First-principles data

r2SCAN+rVV10//rev-vdW-DF2 run on Ta(CH3O)4(a) → Ta(CH3O)3(a) + CH3O(a) at the Al-terminated Al3Ta(110) surface (remark: this method puts whole depositions too far uphill) finished: reaction energy with each species adsorbed separately = 0.45 eV
rev-vdW-DF2 on r2SCAN+rVV10 geometries run on amorphous carbon-doped silicon oxide (SiCOH) with a methyl/Si molar ratio of two thirds (represented by Si27C18O45H54), reaction Si-CH3 + H2S → Si-SH + CH4 of one molecule with one Si-CH3 bond, lowest obtained in a survey of bonds of the same type (remark: the same calculation in r2SCAN+rVV10 missed its lab check on reaction energies; the glass is a bond-switching model) finished: E(reacted glass) + E(gas-phase by-product) − E(pristine glass) − E(gas-phase reactant) = -0.69 eV
r2SCAN+rVV10//rev-vdW-DF2 run on cyclo[C(CH(CH2)2)CHCC(CH3)(O)CHCH](ads) + O(ads) → cyclo[C(CH(CH2)2)CCHC(CH3)(O)CCH](ads) + OH(ads) on Ru(10-15) (remark: not checked against measurements) finished: reaction energy with each species adsorbed separately = 0.42 eV
rev-vdW-DF2//r2SCAN+rVV10 run on a-Ta2O5 with a surface OH coverage of 4.7 per nm², reaction O-H* + MoO2Br2 → O-MoO2Br* + HBr, 1.27 nm² supercell (remark: not checked against measurements; one patch of a glass that a learned potential made; the product isn't quite the equation's; the slab has a lower form) finished: reaction energy before product desorption, relative to the separated reactants = -0.92 eV, net reaction energy with reactants and products at infinite separation = -0.83 eV